GeSi11 in P3m1, neutral Si vacancy (site 1 of 11), 48-atom cell | GFN1-xTB (tight binding) | theoretical largest gap near EF 0.423 eV | theoretical ε(lowest unoccupied) − ε(highest occupied) 0.423 eV
PtNiSi2 in Pmc21, (010) surface, 5.8 Å film | PET-OMat-S (machine-learned potential) | surface formation energy 1.8 J/m^2
GaAlAs₂ (gallium aluminum arsenide) in No. 8, neutral antisite aluminum on the gallium sublattice (Al_Ga) (site 1 of 2), 32-atom cell, chemical potentials of the pure elements | r2SCAN | formation enthalpy -0.4 eV
NbPt₂ intermetallic in No. 71, (010) surface plane, slab thickness = 9.9 Å | PET-OMAD-S (machine-learned potential) | surface formation energy 2.8 J/m^2
FeNi₂ intermetallic in No. 47, (110) surface plane, slab thickness = 8.1 Å | LDA | density of states within about 0.2 eV of the Fermi energy 1.061 states/eV per atom | spin polarization around the Fermi energy -72.33 % | largest local spin magnetic moment μ_spin 2.853 Bohr magnetons
cubic SrTiO3 in Pm-3m, neutral Ti-on-Sr antisite, 40-atom cell | PBEsol | mean outward relaxation of the nearest neighbours around the defect -0.055 angstrom | max. displacement of host atoms 0.055 angstrom
Ge1 O4 Ti1 in No. 65 | MACE-MPA-0 (machine-learned potential) | atomic volume 10 Å3/atom
C1 N1 Nb2 in No. 74, neutral carbon-site vacancy (V_C) (site 2 of 2), 32 atoms/cell | SCAN | density of states within about 0.4 eV of the Fermi energy 0.337 states/eV per atom
Al6 Ga3 In1 P12 Sc2 in No. 1 | GFN1-xTB (tight binding) | G_VRH 27.47 GPa | E_Hill 72.86 GPa | max. Γ phonon freq. (computed cell) 452.2 cm⁻¹ | energy of mixing ΔE_mix (reference states: InGaAl₂P₄ and ScGaAl₂P₄, both in space group Pm) -70.82 meV atom⁻¹
Cs₂LiInCl₆ (cesium lithium indium chloride) in No. 166 | r2SCAN+D3(BJ) | theoretical energy band gap 4.0 eV
CrZrN₂ (chromium zirconium nitride) in No. 123, (110) surface plane, slab thickness = 8.8 Å | PBE | WF 2.8 eV
Ge1 S1 Se3 Sn1 in No. 156, phosphorus substituting for selenium (P_Se) (site 3 of 3), 1 out of 12 | PBE+D3 (remark: doubtful: it relaxed to a cell whose proportions differ from the given one's by over 8%) | substitutional energy 1.3 eV
CaHgF₄ (calcium mercury fluoride) in No. 65, (100) surface plane, slab thickness = 10.9 Å | PBEsol | surface formation energy 0.4 J/m^2
Al1 As4 Ga5 Sb2 in No. 1, lead substituting for gallium (Pb_Ga) (site 3 of 5), 1 out of 10 | r2SCAN (remark: doubtful) | substitutional energy 1.8 eV
InGaSe2 in P-3m1 | PET-OMat-S+D3(BJ) (machine-learned potential) | atomic volume 27 Å3/atom
Cs2SnBr2I4 in I4/mmm, (101) surface, 13.6 Å film | PBE | surface formation energy 0.0 J/m^2